First-principles data

Within LAK + Landauer transport, H at the Σ3 (111)[1-10] STGB of Mo (bcc) (interstitial impurity, 1.45 impurity atoms per nm²) (remark: the same calculation in r2SCAN missed its lab check on pure metals' clean boundaries; may not be converged) is found to have a specific resistance added to the clean boundary's of 0.062 fΩ m², a specific resistance of 0.866 fΩ m², a mean electron reflection probability of 50.2 % and a Landauer conductance per area of 0.5792 ×10¹⁵ S/m².